Calculated properties

Q: What does r²SCAN give for BaZnGa<sub>3</sub> in I-4m2?
A: The modulus of the zinc nuclear quadrupole coupling e²Qq/h is 11.7 MHz and the highest Zn NQR frequency is 3.52 MHz.

Q: What does r²SCAN give for Zr<sub>2</sub>Ti<sub>5</sub>Co<sub>2</sub>Zn in P4/mbm?
A: The modulus of the cobalt nuclear quadrupole coupling e²Qq/h is 73.4 MHz, the highest Co NQR frequency is 15.6 MHz, the Zn-site V<sub>zz</sub> is -0.82 ×10²¹ V/m², the quadrupole asymmetry parameter for zinc is 0.00, the modulus of the zinc nuclear quadrupole coupling e²Qq/h is 2.42 MHz and the highest Zn NQR frequency is 0.725 MHz.